Simulation summary

Compound; Symmetry; System; Theory; Remark; Result; experiment
BaInGa2Ge; Imm2; -; r²SCAN; -; "unit-cell parameter a 4.715 Å; cell parameter along the b axis 4.942 Å; lattice parameter c 10.60 Å; density 6.244 g/cm3; nearest-neighbor distance averaged over all atoms 2.819 Å"; -
MgSc2Cd; P4/mmm; -; r²SCAN; -; "electronic DOS in a window of about ±0.2 eV centered on the Fermi energy 1.055 states/eV per atom; avg. Fermi velocity vF 2.516 10⁵ m/s; Drude plasma energy ħω_p averaged over directions 3.491 eV; in-plane Drude plasma frequency 3.069 eV; c-axis Drude plasma frequency 4.210 eV; orientationally averaged ρλ figure of merit 12.32 10⁻¹⁶ Ω m²"; -
ZrCuGa2; P4/mmm; at p = 1.5 GPa; r²SCAN; -; mean atomic volume 15.8 Å^3/atom; -
Cu4Zn2Si2Se5S3; P1; sheared by +4.5% between the [001] and [100] axes; SG4; -; "energy difference ΔE with respect to the unstrained lattice 3.197 meV/atom; shear stress 1.169 GPa"; -
PtSn; P63/mmc; keeping the TiSn lattice; r²SCAN; -; min. optical phonon freq. at Γ (imag. as negative) 32.47 1/cm; -
Ba2Au4ZnGaIn2; C222; -; r²SCAN; -; longest Ga bond length in the first coordination shell 2.732 Å; -
In3Ga2PAs4; Imm2; -; r2SCAN+SOC; -; mean atomic volume 25.5 Å^3/atom; -
La2Sc3P4As; Imm2; ε_biax = +1.6% in the (010) plane; r²SCAN; -; "unit-cell parameter a 4.063 Å; cell parameter along the b axis 5.699 Å; lattice parameter c 20.32 Å; density 4.317 g/cm3; nearest-neighbor distance averaged over all atoms 2.802 Å; shortest As–X distance (X in the first shell) 2.752 Å"; -
Ga4NAs2Sb; I-4; -; PET-MAD-S 1.6 (machine-learned potential); -; "G_VRH 44.08 GPa; VRH Young's modulus 110.5 GPa; C11 118.0 GPa; C12 53.24 GPa; C13 54.15 GPa; C33 112.2 GPa"; -
ZnPbO3; R32; -; r²SCAN; without LO-TO splitting; highest-frequency Γ mode without LO–TO splitting 577 1/cm; -
Tl2SrPb2Se4; C2/m; -; SevenNet-l3i5 (machine-learned potential); doubtful: it relaxed to a cell whose proportions differ from the given one's by over 8%; min. optical phonon freq. at Γ (imag. as negative) 12.72 1/cm; -
ferroelectric LiNbO3; R3c; ε_biax = -2% in the (0001) plane; LC-ωPBE; -; computed smallest valence-to-conduction band gap at the same k-point 10.62 eV; unstrained LiNbO3 (R3c): smallest direct gap 4.3 eV (single crystal, 298 K, direct transition)
MgCd2ZnSe4; Pm; at p = 1 GPa; r²SCAN; -; "unit-cell parameter a 6.875 Å; cell parameter along the b axis 4.185 Å; lattice parameter c 7.275 Å; density 5.001 g/cm3; nearest-neighbor distance averaged over all atoms 2.524 Å; shortest Mg–X distance (X in the first shell) 2.551 Å"; -
Pt3Pd3Ag3AlIn2; Cmm2; -; HSE06; -; electronic DOS in a window of about ±0.4 eV centered on the Fermi energy 0.244 states/eV per atom; -
Zn3WN4; I-42m; -; LDA; without LO-TO splitting; highest-frequency Γ mode without LO–TO splitting 897 1/cm; -
TiCu7; Fm-3m; keeping the TiIr7 lattice; MS-B86bl; -; "electronic DOS in a window of about ±0.2 eV centered on the Fermi energy 0.779 states/eV per atom; spin polarization near the Fermi level 47.95 %"; -
SnWS4; R3m; -; HSE06+D3(BJ); -; mean atomic volume 18.9 Å^3/atom; -
CaGe2AsP; P2/m; -; SCAN+rVV10; doubtful: it includes the strain energy of another functional's geometry; mixing energy relative to CaGe2P2 and CaGe2As2 in the R-3m structure 4.715 meV/atom; -
CeSnO4; P4/mmm; -; rev-vdW-DF2; without LO-TO splitting; highest-frequency Γ mode without LO–TO splitting 564 1/cm; -
K2InTlI6; R3; -; PET-OMat-S (machine-learned potential); -; "G_VRH 4.01 GPa; VRH Young's modulus 10.70 GPa; C11 18.05 GPa; C12 9.65 GPa; C13 8.37 GPa; C33 11.31 GPa"; -
MoCoRh5Ge; Pmmm; -; PBEsol; without LO-TO splitting; highest-frequency Γ mode without LO–TO splitting 261 1/cm; -
Al4SnSiTe2; I-4; -; PBEsol; doubtful; conduction-band effective mass 0.34 mₑ; -
CaSn2Se2S; Amm2; -; rev-vdW-DF2; -; mean atomic volume 26.9 Å^3/atom; -
CdSnSSe; P-6m2; -; rev-vdW-DF2; -; mean atomic volume 24.9 Å^3/atom; -